Computed values

Within PBEsol, the (1 1 0) RuPdZnPb surface in P4mm (9.1 Å thick film) is found to have an electron work function of 4.43 eV.

Within PBEsol, the (1 1 0) half-Heusler YAuPb surface (9.5 Å thick film) (remark: doubtful) is found to have an electron work function of 3.77 eV.